1. Ca2IrAl3 [R-3m]: DFT (r2SCAN) N_3d(EF) of Ca in states/(eV·Ca atom) 0.34, N_5d(EF) of Ir in states/(eV·Ir atom) 0.55, N_3p(EF) of Al in states/(eV·Al atom) 0.38